Calculated properties

Calculations on CuGa$_{11}$Ti$_{4}$ (112) in I4/mmm, No. 139 with r2SCAN yield an E$_{surf}$ of 1.11 J/m2.
Calculations on ClF$_{15}$Pd$_{7}$Sr (01$\bar{1}$2) in R3, No. 146 with r2SCAN (remark: may be polar) yield an E$_{surf}$ of 0.63 J/m2.
Calculations on the Tl2CuTaTe4(100) surface in No. 15 with r²SCAN+rVV10 yield an E$_{surf}$ of 0.19 J/m2.
Calculations on Al$_{7}$O$_{12}$Sc (10$\bar{1}$4) in R3, No. 146 with r2SCAN yield an E$_{surf}$ of 1.77 J/m2.
Calculations on Ac$_{2}$BaGeSe$_{2}$ (102) in Pmmn, No. 59 with r²SCAN+rVV10 yield an E$_{surf}$ of 0.75 J/m2.
With r2SCAN, we obtain for Ag$_{5}$Hg$_{2}$In$_{5}$O$_{48}$S$_{12}$ (11$\bar{1}$) in P2, No. 3 (remark: perhaps lowered by a distortion) an E$_{surf}$ of 0.49 J/m2.
With r²SCAN+rVV10, we obtain for AsB$_{5}$P$_{4}$ (401) in C222$_{1}$, No. 20 an E$_{surf}$ of 2.30 J/m2.
Calculations on Br$_{6}$Cs$_{2}$NaY (114) in I4/m, No. 87 with r2SCAN yield an E$_{surf}$ of 0.21 J/m2.